Compound & System & Functional & Remark & E_seg,min (from a bulk Ir interstitial site, negative if bound) [eV] \\
\hline
N at the Σ5 (310)[001] symmetric tilt grain boundary in fcc Ir & one solute atom per 0.94 nm² & PBEsol & the same calculation in r2SCAN missed its lab check & -1.68 \\